Simulation summary

Within PET-OMAD-S (machine-learned potential), Ca2 Sb2 Sr2 Te1 in No. 139 is found to have a volume per atom of 38 Å³ per atom.
Within PBEsol, Au2 Gd1 Mg1 in No. 225 (remark: without LO-TO splitting) is found to have a highest optical phonon frequency at Γ of 199 cm⁻¹.
Cu1 Si1 in No. 71 was studied in r2SCAN, where its calculated band gap equals 0.0 eV.
Within HSE06, Co1 Pd1 Si4 in No. 166 (in the RuPdSi$_{4}$ lattice) is found to have a calculated band gap of 0.0 eV.